First-principles data

At the r²SCAN level, the point defect Os(Ti) in TiSi (space group Pnma, #62) shows a QTAIM atomic charge q(Os) of -0.96 e, an atomic magnetic moment of osmium of 0 μB, an Ω_rel of -4.0 Å3, a shortest osmium-silicon distance of 2.50 Å and a shortest osmium-titanium distance of 3.22 Å.